First-principles data

The tin–indium complex (Sn_Si–In_Si) in c-elemental silicon (charge 0, spin 1/2, about C3v symmetry, nucleus: In with 3 Si at 2.51 Å and 1 Sn at 2.80 Å, part of the defect, 2.8 Å from the atom with the most spin) was studied in DD-PBE0 on HSE06 geometries (remark: the isotropic part lacks core polarization), where its ¹¹⁵In isotropic hyperfine constant equals -39.1 MHz and its anisotropic ¹¹⁵In hyperfine interaction constant b (A∥ = a + 2b) equals 70.6 MHz.
Within ωB97M-V//ωB97X-D3(BJ), the gas-phase dissociative electron attachment e⁻ + GaMe2(PH3) → GaMe(PH3) + CH3⁻ (remark: not checked against measurements) is found to have a thermodynamic threshold (T = 0 K) of 1.43 eV.
the O⁻ + PdCl⁺ ion-pair channel of gas-phase PdOCl under electron impact was studied in PBE0-D3(BJ)//ωB97X-D3(BJ) (remark: not checked against measurements), where its thermodynamic threshold (T = 0 K) equals 10.85 eV.
Within HSE06 on r2SCAN+rVV10 geometries, an unsupported 6-cation-layer (100) slab cleaved from ferroelectric o-HfO2 (Pca21) (polarization along c, H2O adsorbed on both sides, 1 per side per 25 Å² surface cell) (remark: the same calculation in r2SCAN+rVV10 missed its lab check) is found to have a surface formation energy (mean of both faces, relative to the crystal and free H2O at 0 K) of 0.42 J m-2 and an average adsorption energy E_ads per H2O molecule, referenced to the clean slab (negative if favourable) of -1.746 eV.
Within B3LYP-D4/C-PCM, the second transition state in the aqueous cleavage of the Si-H bond of Si-H at a corner of a ten-atom cage cut from silicon and capped with H, as on a (111) face (a cluster model of silicon) by water (3 further explicit waters, in pure water, associative path; at this point: Si-H breaks and 2 H transfers) is found to have a d(Si–H) for the bond to the leaving group of 1.734 angstrom and a magnitude of the imaginary frequency ν‡ of 689 cm^-1.
Within RPBE on r2SCAN geometries, Cu at an Pd site in a-Pd80Si20 (sample mean, one value per site) (remark: not checked against measurements; a learned potential made the glass) is found to have a site-substitution energy against elemental bulk Cu and Pd of 0.33 eV.
A surface Zr atom (bonded to 6 O, and to N of the adsorbate; 1.3 Å below the adsorbate-free surface's top heavy atom; one of 2 alike) beside reacted SiMe3(NHSiMe3) (split into C3H9Si (on O) and C3H10NSi (on Zr)) on ZrO2(-111) (monoclinic, clean surface) (adsorbate coverage of 0.75 per nm²) was studied in PBEsol ΔSCF on r2SCAN+rVV10 geometries (remark: its lab check passed, but had no case like this; other products may be lower; less sure for a transition metal in a compound), where its Zr 3d5/2 core-level shift with respect to the substrate line equals -0.06 eV.
Within rev-vdW-DF2, adsorbed SnBr4 on bare Cu(111) (coverage 1.14 per nm², reacted: split into SnBr2 (on Cu) and 2 × Br (on Cu), 2 Br-Sn bonds opened) is found to have a shortest bond from adsorbate Sn to surface Cu of 2.65 angstrom.
Within TASK on r2SCAN+rVV10 geometries, a zero-bias junction of FE HfO2(111) (Pca2_1) with N-terminated MoN(0001) on both sides (monodomain ferroelectric 6 cation layers thick, NiAs-phase MoN strained to be commensurate with it, sharp interfaces, zero of polarization at cubic fluorite) (remark: the same calculation in HSE06 missed its lab check; the electrode is strained by up to 5.9%; an electrode reconstructed) is found to have a conduction-band offset from the electrode Fermi level (P away from the interface) of 4.11 eV, a Schottky barrier for electrons ΦBn (P toward the contact) of 3.83 eV, an EF − EV at the interface that the polarisation points away from of 1.68 eV and a Φp (P pointing toward the interface) of 1.96 eV.
Within transition-state theory on CCSD(T)//PBE0-D3(BJ), the gas-phase reaction RuF5 + SiH4 → RuHF4 + SiH3F (remark: not checked against measurements; the reactants first form a complex; oxidative addition wasn't searched; at the collision or kT/h limit) is found to have a log10(k_obs/s⁻¹) under pseudo-first-order conditions, 100 Pa co-reactant, 300 °C of 6.8.
Within r2SCAN+rVV10, the reaction O-[C3H9Si]* + Hf(MeCp)2Me(OMe) → O-Hf(MeCp)2(OMe)* + [C3H9Si]Me (Hf(MeCp)2Me(OMe) = methoxo(methyl)bis(methylcyclopentadienyl)hafnium) at a full inhibitor layer of (dimethylamino)trimethylsilane (bound by SiMe3(NMe2) + H* → SiC3H9* + C2H7N; 2.8 per nm²), less one molecule per cell, on amorphous SiO2 with 4.1 OH/nm² (1.45 nm² surface unit cell) (remark: an unconfirmed saddle; one patch of a glass that a learned potential made; the slab has a lower form) is found to have a partial charge of the reacting O atom at the transition state from Bader analysis of -1.63 e, a partial charge of the reacting Si atom at the transition state from Bader analysis of 2.93 e, a partial charge of the reacting Hf atom at the transition state from Bader analysis of 2.27 e and a partial charge of the reacting C atom at the transition state from Bader analysis of -0.67 e.
gaseous Ni(PF3)4 (10 Pa in 100 Pa of N2) was studied in unimolecular rate theory on r2SCAN-D4//PBE0-D3(BJ) (remark: the same calculation in ωB97M-V missed its lab check on main-group rates), where its log10(k_max / s⁻¹) for total one-step unimolecular decomposition at 100 °C, with k_max an upper bound equals -3.6, its log10(k_max / s⁻¹) for total one-step unimolecular decomposition at 200 °C, with k_max an upper bound equals 1.6, its log10(k_max / s⁻¹) for total one-step unimolecular decomposition at 300 °C, with k_max an upper bound equals 4.9, its log10(k_max / s⁻¹) for total one-step unimolecular decomposition at 400 °C, with k_max an upper bound equals 6.3 and its minimum possible temperature for the overall single-step unimolecular decomposition rate to reach 0.01 s⁻¹ equals 125 °C.
Within PBEsol (partly with r2SCAN force constants) + T-matrix, a tin-on-silicon substitution in beta-trisilicon tetranitride (zero net charge) (remark: not checked against measurements; this method makes the pure crystal's conductivity far too high) is found to have a ν_res for phonon scattering of 3.8 THz.
Within r²SCAN, polar orthorhombic (Pca21) Hf0.5Zr0.5O2 with Ti on 6.25% of the cation sites (Hf15Zr15Ti2O64 SQS supercell, one configuration, matched to the polar phase's (001) plane at -3% biaxial strain, own lowest-energy orientation) (remark: not checked against measurements) is found to have a pseudocubic short-axis length of 4.880 angstrom, an intermediate pseudocubic lattice parameter of 5.107 angstrom and a longest pseudocubic lattice constant of 5.313 angstrom.
Within LDA on r2SCAN+rVV10 geometries, a short-circuited Ru(0001)/wurtzite Al0.67Sc0.33N(0001)/Ru(0001) capacitor (6 cation layers thick, ordered alloy with zigzag minority-cation chains, hcp Ru strained to match the film, single domain, abrupt interfaces) (remark: the same calculation in r2SCAN+rVV10 missed its lab check; the film is so thin that its interfaces distort its middle; includes any change in the interface's bonding) is found to have an n-type Schottky barrier for P away from the electrode relative to P toward it of -0.47 eV.
Within HSE, a carbon-on-tungsten substitution in 2H-tungsten(IV) selenide (remark: a charge may not be stable) is found to have a highest stable charge state of 1 e and a lowest stable charge state q of -2 e.
A carbon interstitial defect in elemental silver (Fm-3m) was studied in r2SCAN + defect scattering theory, where its dρ_0/dc (c → 0) equals 9.94 μΩ cm per at.%.
Within r²SCAN, the vacancy–carbon complex (V_N–C_N) in cubic boron nitride (ground-state configuration in each charge state) (remark: not checked against measurements) is found to have a charge-state transition level (+1/0) referenced to the VBM of 0.87 eV, a pressure dependence of the (+1/0) level above EV, d(ET − EV)/dP of -17 meV/GPa and a d[EC − ε(+1/0)]/dP of 20 meV/GPa.
the gas-phase dissociative electron attachment e⁻ + InH2(NH2) → InH(NH2)⁻ + H was studied in CCSD(T)//ωB97X-D3(BJ) (remark: not checked against measurements; a structure keeps a stray imaginary mode), where its thermodynamic threshold (T = 0 K) equals 1.50 eV.
Within r2SCAN-D4//PBE0-D3(BJ), the gas-phase reaction Y(NEtMe)3 + NH3 → Y(NH2)(NEtMe)2 + HNEtMe (remark: not checked against measurements; the saddle lies below the separated products; the reactants first form a complex; the barrier from the reactants' complex may be much higher) is found to have an enthalpy of activation, ΔH‡, at T = 298 K for a single step, with separated reactants as the zero of enthalpy of -65.2 kJ mol⁻¹.
the bond-breaking step MoO2Br2* → MoOBr2* + O* on oxygen-precovered molybdenum (110), 8.0 O nm⁻² (1.12 nm² surface supercell) was studied in r2SCAN+rVV10//rev-vdW-DF2 (remark: the same calculation in rev-vdW-DF2 missed its lab check on clean surfaces' barriers; the barrier may be far too high, as the path may not begin at the reactant's lowest pose; the saddle has no imaginary mode on a rigid slab; the layer rearranges into a higher form than its reference, and a lower one may exist), where its reverse barrier referenced to the products adsorbed separately equals 0.43 eV, its ETS relative to the gas-phase reactant equals -3.85 eV and its ETS(covered) − ETS(clean), both relative to the gas phase equals 1.86 eV.
Within ωB97M-V/SMD//B3LYP-D4, the second transition state in the aqueous cleavage of the Y-O bond of YF2(H2O)-OY(OH)2(H2O) (a cluster model of Y2O3) by HF2⁻ (3 further explicit waters, etchant at 1 mol/L, a path on which the metal first binds the new group; at this point: Y-F forms) is found to have an Y-O Wiberg bond order (bond to the leaving group) of 0.44, an IAO partial charge of the central Y of 1.50 e, an IAO charge on the leaving O of -0.85 e and a Wiberg bond index of the forming Y–F bond of 0.08.
Within LAK + Landauer transport, Ru(0001)/TiN(111)(15 atomic planes, N-terminated, rock salt)/Ru(0001), with hcp Ru on both sides (bottom-up layer order, 9:7:9 surface meshes in the common cell, largest strain 1.6%, in-plane misorientation of close-packed rows 19° between layers 1 and 2 and 19° between layers 2 and 3) (remark: the same calculation in r2SCAN missed its lab check on sharp joins of pure metals; an idealized interface) is found to have a RA product of 2.32 fΩ m², a mean electron reflection probability of 80.0 % and a specific Landauer conductance (per unit area) of 0.3443 ×10¹⁵ S/m².
An O atom (bonded to 3 In and 1 Zn; 3.68 Å from the defect) at an O vacancy holding one H (charge +1; as H on metal; the missing O was bonded to 1 In and 3 Zn; nearest metals Zn at 2.0 Å, Zn at 2.1 Å, Zn at 2.4 Å, In at 2.5 Å and In at 3.0 Å) in a-In–Ga–Zn–O with cation ratio In:Ga:Zn = 3:1:1 was studied in HSE06 on r2SCAN geometries (remark: such values missed their lab check; a learned potential made the glass), where its C_Q(¹⁷O) equals 2.03 MHz.